Simulation summary

Compound; System; Functional; Remark; Energy relative to the polar o-phase (Pca2_1) [meV per formula unit]
monoclinic P21/c phase of Hf0.5Zr0.5O2 with 3.12 cat.% Mg, a compensating O-vacancy site fraction of 1.56% and an uncompensated one of 1.56%; fully relaxed, single Zr16Hf15MgO62 SQS; HSE06 on r2SCAN+rVV10 geometries; not checked against measurements; -58.6
tetragonal P42/nmc phase of HfO2 with sulfur on 1.56% of the anion sites; fully relaxed Hf32O63S supercell; r2SCAN; "the same calculation in r2SCAN+rVV10 missed its lab check; the tetragonal cell is distorted, and is tetragonal only on average"; 68.5
antipolar Pbca HfO2:Y (Y on 12.5% of cation sites, compensating O vacancies on 3.12% of O sites), adjacent cation planes normal to c of the polar phase filled with dopant in turn; fully relaxed Hf28Y4O62 supercell; r2SCAN; "not checked against measurements; a more distorted form of the stress-free polar phase is lower"; -21.4
orthorhombic antipolar Hf0.5Zr0.5O2 (space group No. 61, Pbca) containing magnesium on 6.25% and tungsten on 6.25% of its cation sites; fully relaxed, single Hf14Zr14Mg2W2O64 SQS; PBEsol; not checked against measurements; -8.6
t-Hf0.5Zr0.5O2 (space group P42/nmc) co-doped with 3.12% Al and 3.12% Gd on cation sites plus 1.56% compensating V_O per O site; fully relaxed, single Hf15Zr15AlGdO63 SQS; LDA; the same calculation in r2SCAN+rVV10 missed its lab check; -1.3
Mg/W co-substituted HfO2 (monoclinic, P21/c) with cation fractions of 6.25% and 6.25%, respectively; fully relaxed, single Hf28Mg2W2O64 SQS; HSE06 on r2SCAN+rVV10 geometries; not checked against measurements; -62.5
P21/c ZrO2 co-doped with 12.5% Gd on the cation sublattice and 6.25% F on the anion sublattice; fully relaxed, single Zr28Gd4O60F4 SQS; r2SCAN; not checked against measurements; -37.0
tetragonal (P42/nmc) HfO2 with La on 6.25% of the cation sites, compensating vacancies on 1.56% of the O sites and uncompensated vacancies on 3.12% of the O sites; stress-free, one quasi-random Hf30La2O61 cell; r2SCAN+rVV10; "this method missed its lab check; the tetragonal cell is distorted, and is tetragonal only on average"; 26.2